First-principles data

crystal; symmetry; system; functional; remark; result
amorphous SiO2 surface with an OH density of 4.1 nm⁻²; -; "reaction O-[C8H11O2Si]* + MoCl5 → O-MoCl4* + [C8H11O2Si]Cl at a full inhibitor layer of trimethoxy(phenyl)silane (bound by SiPh(OMe)3 + H* → SiC8H11O2* + CH4O; 2.1 per nm²), cell footprint 1.45 nm²"; optB88-vdW//r2SCAN+rVV10; "not checked against measurements; one patch of a glass that a learned potential made; the slab has a lower form"; "reaction energy from the separated reactants to the adsorbed products -0.51 eV; overall reaction energy, separated reactants to separated products 0.54 eV"
CH3NC(CH3)NCH* + O* → CH3NC(CH3)NC* + OH* on Rh(111); -; -; RPBE//rev-vdW-DF2; -; activation barrier from reactants adsorbed at infinite separation 1.51 eV
Ir_4 cluster on the clean ZrN(100) surface; -; unreacted adsorbed state; PBEsol; the same calculation in r2SCAN+rVV10 missed its lab check; energy of the heaped or upright form less the flat-lying form -0.94 eV
AlHI2(ads) → AlHI(ads) + I(ads) on the Mo(110) surface; -; -; RPBE//rev-vdW-DF2; a bond is so stretched that an adsorbate may be little more than its pieces; Ea from the adsorbed reactant 0.14 eV
the gas-phase ion-pair formation e⁻ + PH → P⁺ + H⁻ + e⁻; -; -; CCSD(T)//ωB97X-D3(BJ); not checked against measurements; thermodynamic threshold energy at 0 K 12.75 eV
WSi2; -; [001] step on the (110) surface, C11b structure, unreconstructed, one layer high, from the vicinal (310) surface with terraces 4.5 Å wide; LDA on rescaled PBEsol geometries; the same calculation in r2SCAN+rVV10 missed its lab check; "energy to form one repeat length of step edge 1391 meV; step energy per unit length 178.5 meV/Å"
monoclinic Hf0.5Zr0.5O2 of space group P21/c doped with Al at a 12.5% cation-site fraction and F at a 6.25% anion-site fraction; -; fully relaxed, single Hf14Zr14Al4O60F4 SQS; r2SCAN+rVV10; -; "density 7.456 g/cc; effective polar phonon frequency ω_eff 345 cm⁻¹"
gas-phase bond fission of SnF2I yielding SnF2 + I; -; -; B2GP-PLYP-D3(BJ)//ωB97X-D3(BJ); not checked against measurements; bond dissociation energy at 0 K 0.52 eV
amorphous In-Zn-O with In:Zn = 5:1; -; "O atom (of a hydroxyl; neighbours In at 2.24 Å (which has 6 O), In at 2.27 Å (6 O), In at 2.33 Å (6 O); H at 1.007 Å; 1.01 Å from the defect) at interstitial H (charge +1; as a hydroxyl; nearest metals Zn at 2.2 Å, In at 2.5 Å, In at 2.5 Å, Zn at 2.7 Å and In at 2.8 Å)"; r2SCAN ΔSCF; "a learned potential made the glass; without the cell's charged background, about 0.2 eV higher per unit of positive charge"; O 1s binding energy relative to the average for oxygen in the defect-free film 1.20 eV
rearranged form of bare β-Ga2O3(010), after replacing 2.9 O per nm² by S; -; simulation cell with a 1.37 nm² cross-section parallel to the surface; r2SCAN+rVV10; -; vacuum level offset between the modified and unmodified surfaces (modified minus unmodified), referenced to the bulk-like region of the slab 0.18 eV
zinc blende InP; -; gallium substitutional on phosphorus, spin state with total moment 3 μB for defect charge +1 and 2 μB for defect charge 0; DD-r2SCAN; "the same atoms are lower as another defect; the spin is unsure; from an extrapolated curve; such barriers missed their lab check, and real ones can be far lower"; classical electron capture barrier at charge +1 from the configuration coordinate diagram 0.36 eV
gas-phase dissociative electron attachment e⁻ + InH2(OiPr) → InH2 + OiPr⁻; -; -; CCSD(T)//ωB97X-D3(BJ); not checked against measurements; thermodynamic threshold energy at 0 K 1.71 eV
Ta on Cu's site in amorphous Cu50Ta50; -; mean over sites; r2SCAN; a learned potential made the glass; "Bader partial charge of tantalum 0.24 e; Bader region volume of the Ta atom 15.7 Å^3; local moment on the Ta atom 0.0 μB; distance from Ta to its nearest neighbor 2.50 Å"
gaseous C2H3Cl; -; name: chloroethylene; ωB97M-V//ωB97X-D3(BJ); the ion is at best metastable; "C 2p character of the excess-electron orbital in the fragmented anion 79 %; H 1s character of the excess-electron orbital in the fragmented anion 11 %; C 2s character of the excess-electron orbital in the fragmented anion 7 %; r.m.s. radius of the captured electron's orbital in the anion after dissociation 1.3 Å"
cubic BN; F-43m, #216; (110) antiphase domain boundary with a lateral shift, translation state displaced in-plane from the ideal structure, recurring with a period of 30 Å; HSE06 on r2SCAN geometries; not checked against measurements; "computed narrowing of the energy gap Eg 0.077 eV; valence band edge shift with respect to the perfect crystal 0.014 eV; conduction band minimum relative to that of the pristine bulk -0.063 eV; computed bandgap of the fault-free crystal 5.789 eV"
Ni(C2F3O2)(H2O)5⁺ (aq); -; "octahedral, triplet, ligand bound by 1 carboxyl O; ligand, in any protonation state: trifluoroacetate"; B3LYP-D4/C-PCM with no outer waters; -; "nickel–carboxyl oxygen bond length 2.059 Å; shortest nickel–water bond length 2.078 Å; longest Ni–O(H2O) bond 2.098 Å"
(111) surface of silicon with one H atop every top-layer Si atom; -; etch step (*Si)SiCl3 + Cl(g) → *Si• + SiCl4(g) (Cl• breaking the last Si-Si back bond), simulation cell with a 1.15 nm² cross-section parallel to the surface; RPBE//r2SCAN+rVV10; "r2SCAN+rVV10 missed its lab check on barriers; a barrierless path may exist; a lower path may exist; semilocal DFT tends to lower or remove radicals' barriers; the saddle covers only part of the step; the saddle may be that of another motion"; "intrinsic activation energy (relative to the adsorbed reactant) -0.03 eV; reverse reaction barrier with the products still adsorbed 1.62 eV; Ea,overall (largest rise from any state to a later one, incl. desorption) 0.00 eV"
gas-phase bond fission of TiF3 yielding TiF2 + F; -; -; B2GP-PLYP-D3(BJ)//ωB97X-D3(BJ); not checked against measurements; bond dissociation energy at 0 K 6.31 eV
SiO2 on Si(001) under 1.5% biaxial tension; -; "Si atom (bonded to 1 H at 1.49 Å and 4 O at 1.69 to 1.75 Å; bonded to the added H; 4.3 Å into the amorphous SiO2 from the interface) at interstitial H (charge -1; 5.3 Å into the amorphous SiO2 from the interface) in a stack"; HSE06 ΔSCF; "atoms' shifts narrowly missed their lab check; one small model of the interface; the frozen core made Si's shifts 12% too large in test molecules"; Si 2p core-level shift relative to the same atom in the defect-free structure -2.39 eV
second transition state in the aqueous cleavage of the Ga-P bond of Ga(OH)2(H2O)-PH2 (a cluster model of GaP) by acid hydrolysis with H3O⁺; -; "1 further explicit water, etchant at 1 mol/L, hydrolysis; at this point: Ga-P breaks"; ωB97M-V/SMD//B3LYP-D4; -; "Ga–P(leaving group) Wiberg bond index 0.06; IAO charge on the central Ga atom 1.43 e; q_IAO(leaving P) 0.05 e"
amorphous In-Ga oxide (In:Ga = 1:2); -; "In atom (neighbours O at 2.13, 2.18, 2.22, 2.25 and 2.26 Å; H at 2.06 Å; nearest metal Ga at 3.08 Å; 2.06 Å from the defect) at an O vacancy holding one H (charge 0; as H on metal; the missing O was bonded to 2 In and 1 Ga; nearest metals Ga at 1.8 Å, In at 2.2 Å, In at 2.3 Å, Ga at 3.0 Å and Ga at 3.4 Å)"; LAK on r2SCAN geometries; "not checked against measurements; a learned potential made the glass; the isotropic part lacks core polarization; this form is never the stable one in HSE06"; "isotropic hyperfine constant A_iso of ¹¹⁵In 68.9 MHz; principal ¹¹⁵In hyperfine coupling constant of least magnitude 61.6 MHz; ¹¹⁵In hyperfine coupling tensor principal component (intermediate in magnitude) 62.6 MHz; principal ¹¹⁵In hyperfine coupling constant of greatest magnitude 82.6 MHz"
orthorhombic Pca2_1 ZrO2 doped with Ge on 3.12% of the cation sites, with uncompensated vacancies on 1.56% of the O sites; -; fully relaxed, single Zr31GeO63 SQS; HSE06; not checked against measurements; "Hill bulk modulus, BH 193 GPa; polycrystalline shear modulus in the Hill approximation 102 GPa"
dissociation of adsorbed SiH3Br into SiH3* and Br* on Si-terminated t-MoSi2(112) (tetragonal); -; -; harmonic transition-state theory on r2SCAN+rVV10//rev-vdW-DF2; the same calculation in rev-vdW-DF2 missed its lab check on barriers; "log10 of the forward rate coefficient in s⁻¹ at 200 °C 8.7; log10 of the forward rate coefficient in s⁻¹ at 300 °C 9.2; log10 of the forward rate coefficient in s⁻¹ at 400 °C 9.6; 300 °C reverse rate constant per site at unit coverages, log10(k/s⁻¹) -2.7; log10 of the probability of reaction per surface impingement from the gas at 300 °C -2.9"
cubic Sc2O3; Ia-3; interstitial Cu; HSE06; this charge state isn't settled; "distance between Cu and its nearest neighbor O in the +3 charge state 2.01 Å; distance between Cu and its nearest neighbor O in the +2 charge state 2.00 Å; distance between Cu and its nearest neighbor O in the +1 charge state 2.10 Å"